Calculations on ordered WS0.5Se1.5 (C2/m) with PBE+D3(BJ) yield a volume per atom of 19.3 A^3/atom.
Calculations on LaNaO6Sn2 (I-42m) with LDA (remark: doubtful: it includes the strain energy of another functional's geometry) yield a formation enthalpy of -2.43 eV atom⁻¹.
With GGA-PBEsol, we obtain for the (0001) KMo3Te3 surface (P6_3/m) (film 4.6 angstroms in thickness) a surface energy σ of 0.90 J m-2.
Calculations on MnZnS2 (Cm) with GGA-PBE yield an a of 6.626 Å, a cell parameter along the b axis of 3.880 Å and a c of 6.772 Å.